According to r²SCAN, Au1 Ru1 Ta2 in P4/nmm, tetragonal has a volume of 16.8 Å³/atom.
At the r²SCAN level, MgInAlO4 in Pnma shows a volume of 11.6 Å³/atom.